Simulation summary

The (1 0 0) facet of GaIn4P4As [Imm2, #44] (6.2 Å film) was studied in PBEsol, where its valence band maximum below the vacuum level equals 5.03 eV.
NiScMg [P4/mmm, #123] was studied in HSE06, where its theoretical energy band gap equals 0.00 eV.